DFT results

Calculations on rhombohedral WZr$_2$HfBr$_{12}$ (space group R$\bar{3}$m, #166) with LDA yield a mass per unit volume of 4.626 g/cm³, an average nearest-neighbor distance of 2.531 Å, an a of 7.261 Å, a c-axis length of 35.47 Å and a mean distance d$_{avg}$ of the 2 nearest atoms from the Br site of 2.567 Å.